Simulation summary

Calculations on tungsten molybdenum nitride (WMoN2) (space group Pmm2) with PBE yield a longest distance from W to its first shell of neighbours of 2.199 Å.
Calculations on γ-WO3 (+2% [010] uniaxial strain) with PBEsol yield a longest distance from W to its first shell of neighbours of 2.043 Å and a mean transverse strain of -0.246 %.
With PBE, we obtain for hafnium tungsten oxide (HfWO5) (space group Pmn2_1) (-3.6% [100] uniaxial strain) a longest distance from W to its first shell of neighbours of 2.177 Å and a mean transverse strain of 1.112 %.
Calculations on tantalum tungsten molybdenum selenide (TaWMo2Se8) (space group Pmm2) ((010) plane strained biaxially by -1.2%) with PBE+D3(BJ) yield a longest distance from W to its first shell of neighbours of 2.533 Å and a strain normal to the (010) plane of 0.474 %.
Calculations on tantalum tungsten nitride (TaWN2) (space group Pmm2) ((001) plane strained biaxially by -0.75%) with r2SCAN yield a longest distance from W to its first shell of neighbours of 2.200 Å and a strain normal to the (001) plane of 0.466 %.
With r2SCAN, we obtain for titanium tungsten niobium oxide (TiW2NbO8) (space group Pmmm) a longest distance from W to its first shell of neighbours of 2.055 Å.
Calculations on intermetallic Nb2WMo (space group P2/m) ((100) plane strained biaxially by -2.4%) with LDA yield a longest distance from W to its first shell of neighbours of 2.840 Å and a strain normal to the (100) plane of 3.363 %.
With PBE, we obtain for intermetallic W2Mo (space group Fmmm) (+3% [100] uniaxial strain) a longest distance from W to its first shell of neighbours of 2.768 Å and a mean transverse strain of -0.829 %.